Simulation summary

RbTlV2O6 (space group C2/c) was studied in DFT (r2SCAN), where its V–O nearest-neighbor distance equals 1.63 angstrom, its Rb–O nearest-neighbor distance equals 2.78 angstrom and its Tl–O nearest-neighbor distance equals 2.80 angstrom.
Na2Zr4(AsO4)3(PO4)3 (space group R32) was studied in DFT (r2SCAN), where its P–O nearest-neighbor distance equals 1.54 angstrom, its As–O nearest-neighbor distance equals 1.67 angstrom, its Zr–O nearest-neighbor distance equals 2.04 angstrom and its Na–O nearest-neighbor distance equals 2.46 angstrom.
Within DFT (r2SCAN), CaScMg2Pd4 (space group R-3m) is found to have a Sc–Pd nearest-neighbor distance of 2.69 angstrom, a Mg–Pd nearest-neighbor distance of 2.76 angstrom and a Ca–Pd nearest-neighbor distance of 2.92 angstrom.
Within DFT (r2SCAN), TaNb6Sb (space group Amm2) is found to have a minimum Nb–Nb interatomic distance of 2.81 angstrom, a Ta–Nb nearest-neighbor distance of 2.86 angstrom and a Nb–Sb nearest-neighbor distance of 2.87 angstrom.
Sr13Ni2 (space group P-1) was studied in DFT (r2SCAN), where its Sr–Ni nearest-neighbor distance equals 2.94 angstrom and its minimum Sr–Sr interatomic distance equals 4.14 angstrom.
KCe2Br7 (space group Cmmm) was studied in r2SCAN+U, where its Ce–Br nearest-neighbor distance equals 2.91 angstrom and its K–Br nearest-neighbor distance equals 3.93 angstrom.
Tl3AgF6 (space group C2/m) was studied in DFT (r2SCAN), where its Tl–F nearest-neighbor distance equals 2.17 angstrom and its Ag–F nearest-neighbor distance equals 2.38 angstrom.
Within r2SCAN+rVV10, Cs2AuCl (space group Cmcm) is found to have a minimum Au–Au interatomic distance of 2.97 angstrom and a Cs–Cl nearest-neighbor distance of 3.37 angstrom.
Within r2SCAN+rVV10, La5Se7 (space group C2/m) is found to have a La–Se nearest-neighbor distance of 2.93 angstrom.
Within DFT (r2SCAN), ZrCoSn (space group P-62m) is found to have a Co–Sn nearest-neighbor distance of 2.61 angstrom and a Zr–Co nearest-neighbor distance of 2.82 angstrom.
C19H15N3O3 (space group P-1) was studied in r2SCAN+rVV10, where its H–N nearest-neighbor distance equals 1.02 angstrom, its C–H nearest-neighbor distance equals 1.08 angstrom, its C–N nearest-neighbor distance equals 1.15 angstrom, its C–O nearest-neighbor distance equals 1.23 angstrom, its O–N nearest-neighbor distance equals 1.23 angstrom and its minimum C–C interatomic distance equals 1.35 angstrom.
Within DFT (r2SCAN), ZrRh3Ga2 (space group P-3m1) is found to have a Rh–Ga nearest-neighbor distance of 2.50 angstrom and a Zr–Rh nearest-neighbor distance of 2.71 angstrom.
Within DFT (r2SCAN), YCoCuSi2 (space group I-4m2) is found to have a Co–Si nearest-neighbor distance of 2.34 angstrom, a Cu–Si nearest-neighbor distance of 2.34 angstrom and an Y–Si nearest-neighbor distance of 3.02 angstrom.
Within DFT (r2SCAN), Zr3NbN (space group Pm-3m) is found to have a Zr–N nearest-neighbor distance of 2.25 angstrom and a Zr–Nb nearest-neighbor distance of 3.18 angstrom.
Within DFT (r2SCAN), Pt5Sn (space group Cmmm) is found to have a minimum Pt–Pt interatomic distance of 2.80 angstrom and a Pt–Sn nearest-neighbor distance of 2.81 angstrom.
Within DFT (r2SCAN), CaCd2F6 (space group P42/mnm) is found to have a Cd–F nearest-neighbor distance of 2.22 angstrom and a Ca–F nearest-neighbor distance of 2.24 angstrom.
Within r2SCAN+rVV10, RaSbO2I (space group Cmcm) is found to have a Sb–O nearest-neighbor distance of 2.10 angstrom, a Ra–O nearest-neighbor distance of 2.80 angstrom and a Ra–I nearest-neighbor distance of 3.54 angstrom.
Within r2SCAN+rVV10, C7H6BFO2 (space group P-1) is found to have a H–O nearest-neighbor distance of 0.98 angstrom, a C–H nearest-neighbor distance of 1.08 angstrom, a B–O nearest-neighbor distance of 1.35 angstrom, a C–F nearest-neighbor distance of 1.35 angstrom and a minimum C–C interatomic distance of 1.38 angstrom.
Within DFT (r2SCAN), NdAu3Al7 (space group R-3c) is found to have an Au–Al nearest-neighbor distance of 2.58 angstrom and a Nd–Au nearest-neighbor distance of 3.26 angstrom.
Within r2SCAN+U, V(BF4)2 (space group C2/c) is found to have a B–F nearest-neighbor distance of 1.34 angstrom and a V–F nearest-neighbor distance of 2.09 angstrom.
Within DFT (r2SCAN), CdZnIn4O8 (space group R3m) is found to have a Zn–O nearest-neighbor distance of 2.09 angstrom, an In–O nearest-neighbor distance of 2.10 angstrom and a Cd–O nearest-neighbor distance of 2.16 angstrom.
Within r2SCAN+rVV10, K2CdZr3S8 (space group R3m) is found to have a Zr–S nearest-neighbor distance of 2.57 angstrom, a Cd–S nearest-neighbor distance of 2.63 angstrom and a K–S nearest-neighbor distance of 2.95 angstrom.
KCeCdCl6 (space group P-31c) was studied in r2SCAN+U, where its Cd–Cl nearest-neighbor distance equals 2.65 angstrom, its Ce–Cl nearest-neighbor distance equals 2.78 angstrom and its K–Cl nearest-neighbor distance equals 3.16 angstrom.
MnCuAu2 (space group P4/mmm) was studied in DFT (r2SCAN), where its Cu–Au nearest-neighbor distance equals 2.69 angstrom and its Mn–Au nearest-neighbor distance equals 2.75 angstrom.
BaGeN2 (space group I-42d) was studied in DFT (r2SCAN), where its Ge–N nearest-neighbor distance equals 1.88 angstrom and its Ba–N nearest-neighbor distance equals 2.77 angstrom.
Rb2PaUSe6 (space group Fm-3m) was studied in r2SCAN+rVV10, where its U–Se nearest-neighbor distance equals 2.72 angstrom, its Pa–Se nearest-neighbor distance equals 2.73 angstrom and its Rb–Se nearest-neighbor distance equals 3.85 angstrom.
Within r2SCAN+U, rhombohedral CoZrF6 is found to have a Zr–F nearest-neighbor distance of 2.02 angstrom and a Co–F nearest-neighbor distance of 2.03 angstrom.
BaMgZnIn2 (space group I-4m2) was studied in DFT (r2SCAN), where its Mg–In nearest-neighbor distance equals 2.86 angstrom, its Zn–In nearest-neighbor distance equals 2.86 angstrom and its Ba–In nearest-neighbor distance equals 3.69 angstrom.
C6H15Cu6NS5 (space group P-1) was studied in r2SCAN+rVV10, where its H–C nearest-neighbor distance equals 1.09 angstrom, its N–C nearest-neighbor distance equals 1.17 angstrom, its C–S nearest-neighbor distance equals 1.82 angstrom, its Cu–C nearest-neighbor distance equals 1.88 angstrom, its N–Cu nearest-neighbor distance equals 1.92 angstrom and its Cu–S nearest-neighbor distance equals 2.20 angstrom.
Rb3LiV2Cl9 (space group C2/m) was studied in r2SCAN+U+rVV10, where its V–Cl nearest-neighbor distance equals 2.38 angstrom, its Li–Cl nearest-neighbor distance equals 2.52 angstrom and its Rb–Cl nearest-neighbor distance equals 3.45 angstrom.
Within DFT (r2SCAN), ordered Ta0.5Nb0.5Co3 (space group Pmm2) is found to have a minimum Co–Co interatomic distance of 2.40 angstrom, a Nb–Co nearest-neighbor distance of 2.54 angstrom and a Ta–Co nearest-neighbor distance of 2.54 angstrom.
CeAg2CuCl8 (space group P-1) was studied in r2SCAN+U+rVV10, where its Cu–Cl nearest-neighbor distance equals 2.30 angstrom, its Ag–Cl nearest-neighbor distance equals 2.60 angstrom and its Ce–Cl nearest-neighbor distance equals 2.60 angstrom.